{"compound": "IrAl", "space_group": "Pm3̄m, #221", "system": "niobium dopant on an aluminum site", "method": "RPBE on r2SCAN geometries", "remark": "not checked against measurements; may not be converged with the cell's size", "Nb impurity formation energy, referenced to bulk Nb and bulk Al [eV]": 2.00}